{"formula": "ZnMoO4", "sg": "P-1", "case": "(001) surface, ending in 3 O over Zn", "xc": "r2SCAN", "mean of the two principal surface stresses (tension positive) [N/m]": -0.2}
{"formula": "zirconium iron silicide (Zr₃Fe₂Si₃)", "sg": "Cmcm, no. 63", "case": "(010) surface, terminated by 2 Zr, with 2 Si beneath", "xc": "r2SCAN", "mean of the two principal surface stresses (tension positive) [N/m]": 1.0}
{"formula": "calcium antimonide (Ca₂Sb)", "sg": "I4/mmm, no. 139", "case": "(103) surface, terminated by half a plane of Ca, with Ca and Sb beneath", "xc": "r2SCAN+rVV10", "mean of the two principal surface stresses (tension positive) [N/m]": 0.2}
{"formula": "calcium magnesium sulfide (Ca₄MgS₅)", "sg": "Immm, no. 71", "case": "(105) surface, Ca₄MgS₅-terminated, with Ca₄MgS₅ beneath", "xc": "r2SCAN", "mean of the two principal surface stresses (tension positive) [N/m]": 1.2}
{"formula": "C15b Cu₅Zr", "case": "(100) surface, terminated by half a plane of Cu, with 2 Cu beneath", "xc": "r2SCAN", "mean of the two principal surface stresses (tension positive) [N/m]": 1.6}
{"formula": "Y-Fe-Rh-Ga compound YFeRh₄Ga₂", "sg": "P4/mmm, no. 123", "case": "(112) surface, terminated by 2 Rh, with YFeGa₂ beneath", "xc": "r2SCAN", "mean of the two principal surface stresses (tension positive) [N/m]": 2.9}
{"formula": "Zr3Zn", "sg": "Pm-3n", "case": "(110) surface, ending in half a plane of Zn over Zr", "xc": "r2SCAN", "mean of the two principal surface stresses (tension positive) [N/m]": 1.4}
{"formula": "V-Ru compound V₈Ru", "sg": "I4/mmm, no. 139", "case": "(310) surface, terminated by 3 V, with V₂Ru beneath", "xc": "r2SCAN", "mean of the two principal surface stresses (tension positive) [N/m]": 2.3}
{"formula": "Hg4Te3Se", "sg": "Pmn21", "case": "(110) surface, ending in HgTe over HgTe and HgTe", "xc": "r2SCAN+rVV10", "mean of the two principal surface stresses (tension positive) [N/m]": 0.4}
{"formula": "RhCaBN", "sg": "P4/nmm, no. 129", "case": "(001) surface, CaN-terminated, with B beneath", "xc": "r2SCAN", "mean of the two principal surface stresses (tension positive) [N/m]": 1.9}
{"formula": "zirconium cobalt germanide (Zr₄Co₄Ge₇)", "sg": "I4/mmm, no. 139", "case": "(101) surface, terminated by half a plane of Zr₂Ge₂, with 2 Co beneath", "xc": "r2SCAN", "mean of the two principal surface stresses (tension positive) [N/m]": 1.1}
{"formula": "BaZnSbF", "sg": "P4/nmm", "case": "(102) surface, ending in ZnF over Sb", "xc": "r2SCAN", "mean of the two principal surface stresses (tension positive) [N/m]": 0.7}
{"formula": "SrCo(AsO4)(OH)", "sg": "P212121", "case": "(010) surface, ending in O over H and 2 O", "xc": "r2SCAN+U", "mean of the two principal surface stresses (tension positive) [N/m]": 0.2}
{"formula": "barium strontium tantalum oxide (BaSrTa₂O₇)", "sg": "Immm, no. 71", "case": "(001) surface, Ba-terminated, with 2 O beneath", "xc": "r2SCAN", "mean of the two principal surface stresses (tension positive) [N/m]": -1.2}
{"formula": "rubidium tungsten chloride (RbW₃Cl₉)", "sg": "P-3, no. 147", "case": "(0001) surface, Rb-terminated, with 6 Cl beneath", "xc": "r2SCAN+U", "mean of the two principal surface stresses (tension positive) [N/m]": -0.1}
{"formula": "barium strontium bismuth oxide (Ba₂Sr₂Bi₂O)", "sg": "I4/mmm, no. 139", "case": "(100) surface, Ba₂Sr₂Bi₂O-terminated, with Ba₂Sr₂Bi₂O beneath", "xc": "r2SCAN+rVV10", "mean of the two principal surface stresses (tension positive) [N/m]": 0.6}
{"formula": "Sc₃GeS₂", "sg": "Immm, no. 71", "case": "(001) surface, ScS-terminated, with ScGe beneath", "xc": "r2SCAN", "mean of the two principal surface stresses (tension positive) [N/m]": 0.4}
{"formula": "MgZn2O3", "sg": "Cc", "case": "(010) surface, ending in MgZnO2 over Zn2O2", "xc": "r2SCAN", "mean of the two principal surface stresses (tension positive) [N/m]": -0.6}
{"formula": "ZnCd₂Te₂Se", "sg": "Cmc2₁, no. 36", "case": "(310) surface, CdTe-terminated, with CdZnTeSe beneath", "xc": "r2SCAN+rVV10", "mean of the two principal surface stresses (tension positive) [N/m]": 0.2}
{"formula": "BaCuScTe3", "sg": "Cmcm", "case": "(001) surface, ending in half a plane of BaCuTe over Te", "xc": "r2SCAN+rVV10", "mean of the two principal surface stresses (tension positive) [N/m]": 0.1}
{"formula": "uranium nickel germanide (UNi₂Ge₂)", "sg": "I4/mmm, no. 139", "case": "(103) surface, Ni-terminated, with Ge beneath", "xc": "r2SCAN", "mean of the two principal surface stresses (tension positive) [N/m]": -0.1}
{"formula": "La-Pt-Ga compound LaPtGa", "sg": "Pnma, no. 62", "case": "(100) surface, La-terminated, with Ga beneath", "xc": "r2SCAN", "mean of the two principal surface stresses (tension positive) [N/m]": 1.3}
{"formula": "B-phase vanadium dioxide", "case": "(010) surface, VO₂-terminated, with VO₂ beneath", "xc": "r2SCAN", "mean of the two principal surface stresses (tension positive) [N/m]": 2.4}
{"formula": "L12 ZrPt3", "sg": "Pm-3m", "case": "(111) surface, ending in ZrPt3 over ZrPt3", "xc": "r2SCAN", "mean of the two principal surface stresses (tension positive) [N/m]": 3.7}
{"formula": "AgPdS₂O₈", "sg": "C2/m, no. 12", "case": "(100) surface, O-terminated, with O and S beneath", "xc": "r2SCAN", "mean of the two principal surface stresses (tension positive) [N/m]": 1.0}
{"formula": "gadolinium cobalt silicide (GdCoSi₂)", "sg": "Cmcm, no. 63", "case": "(110) surface, Gd-terminated, with Si beneath", "xc": "r2SCAN", "mean of the two principal surface stresses (tension positive) [N/m]": 0.8}
{"formula": "La5Sn3", "sg": "I4/mcm", "case": "(211) surface, ending in La over La", "xc": "r2SCAN", "mean of the two principal surface stresses (tension positive) [N/m]": 0.9}
{"formula": "strontium copper fluoride (SrCuF₆)", "sg": "R-3m, no. 166", "case": "(10-11) surface, terminated by half a plane of Sr, with 2 F beneath", "xc": "r2SCAN", "mean of the two principal surface stresses (tension positive) [N/m]": -0.9}
{"formula": "copper silicide (Cu₂Si)", "sg": "Immm, no. 71", "case": "(011) surface, Cu-terminated, with Si beneath", "xc": "r2SCAN", "mean of the two principal surface stresses (tension positive) [N/m]": 0.2}
{"formula": "lithium peroxide", "sg": "C2/m, no. 12", "case": "(110) surface, Li-terminated, with O beneath", "xc": "r2SCAN", "mean of the two principal surface stresses (tension positive) [N/m]": 0.6}
{"formula": "orthorhombic dimanganese boride", "case": "(111) surface, Mn-terminated, with 2 Mn beneath", "xc": "r2SCAN", "mean of the two principal surface stresses (tension positive) [N/m]": 0.3}
{"formula": "Ba3CaZn2", "sg": "P4mm", "case": "(100) surface, ending in half a plane of Ba2Zn over BaCaZn", "xc": "r2SCAN", "mean of the two principal surface stresses (tension positive) [N/m]": 0.1}